First-principles data

formula, case, method, remark, φ (uncoated substrate) [eV]
clean Pd(111), "ordered monolayer of the carboxylic acid C7H6O2 (R-COOH → RCOO* + ½ H2, R = phenyl), 5.09 molecules per nm², 2 per cell", rev-vdW-DF2, not checked against measurements; r2SCAN+rVV10's magnetism here may be an artefact, 5.59
pristine NiAl(110), "ordered monolayer of the carboxylic acid C8H8O2 (R-COOH → RCOO* + ½ H2, R = benzyl), 4.33 molecules per nm², 2 per cell", optB88-vdW on rev-vdW-DF2 geometries, not checked against measurements; noisy by about 0.05 eV, 4.88
bare Ir(111), "ordered monolayer of the thiol C11H24OS (R-SH → RS* + ½ H2, R = 11-hydroxyundecyl), 3.93 molecules per nm², 1 per cell", r2SCAN+rVV10 on rev-vdW-DF2 geometries, not checked against measurements, 5.63
clean Al(111), "ordered monolayer of the amine C18H39N (R-NH2 → RNH2*, R = octadecyl), 4.15 molecules per nm², 2 per cell", r2SCAN+rVV10 on rev-vdW-DF2 geometries, not checked against measurements, 4.15
clean Cu(110), "ordered monolayer of the phosphonic acid C12H27O3P (R-PO(OH)2 → RPO3H* + ½ H2, R = dodecyl), 3.72 molecules per nm², 1 per cell", rev-vdW-DF2, not checked against measurements, 4.73
bare Rh(111), "ordered monolayer of the alcohol C18H38O (R-OH → RO* + ½ H2, R = octadecyl), 5.36 molecules per nm², 1 per cell", optB88-vdW on rev-vdW-DF2 geometries, not checked against measurements; noisy by about 0.05 eV, 5.47